Calculated properties

## AlN(10-10), with one F on each top Al and one H on each top N, surface F atom (bonded to Al; level with the surface's top heavy atom; one of 6 alike)
r2SCAN+rVV10 results
bond length F-Al: 1.66 Å

## bare RuAl(110), F atom (bonded to Al and Ru of the surface) of reacted SF4 (split into FS (on Ru), F (on Al) and 2 × F (on Al and Ru)), coverage 1.00 per nm²
r2SCAN+rVV10 results
remark: other products may be lower
bond length F-Al (to the surface): 1.77 Å
bond length F-Ru (to the surface): 2.32 Å
height above the adsorbate-free surface's top heavy atom: 1.4 Å

## bare Al(111), F atom (bonded to Al of the surface) of reacted CF2 (split into CF (on Al) and F (on Al)), coverage 0.91 per nm²
r2SCAN+rVV10 results
remark: other products may be lower
bond length F-Al (to the surface): 1.68 Å
height above the adsorbate-free surface's top heavy atom: 2.1 Å

## amorphous Al2O3 surface with F at an areal density of 7.2 atoms/nm², surface F atom (bonded to Al, and to Zr of the adsorbate; 0.3 Å above the adsorbate-free surface's top heavy atom) beside intact adsorbed ZrCl4, adsorbed at an areal density of 0.90/nm²
r2SCAN+rVV10 results
remark: one small patch, and a learned potential made the glass; the surface is metastable, as it has a lower form; a bond of the surface opens
bond length F-Al: 1.78 Å
bond length F-Zr (to the adsorbate): 2.14 Å

## β-Si3N4(0001) with 6.0 F and 6.0 NH per nm², surface F atom (bonded to Al of the adsorbate; 1.8 Å above the adsorbate-free surface's top heavy atom) beside reacted AlMe2(OiPr) (split into C4H10AlFO (with F from the slab, on F) and CH3 (on Si)), coverage 0.67 per nm²
r2SCAN+rVV10 results
remark: other products may be lower
bond length F-Al (to the adsorbate): 1.68 Å

## low-cristobalite SiO2 (101) facet terminated by single silanols at 4.9/nm², F atom (bonded to Al; accepting 2 H bonds from O) of intact adsorbed AlMe2F, adsorbed at an areal density of 0.61/nm²
r2SCAN+rVV10 results
bond length F-Al: 1.74 Å
shortest hydrogen-bond length from H to its acceptor (accepted from O): 1.68 Å
height above the adsorbate-free surface's top heavy atom: 1.0 Å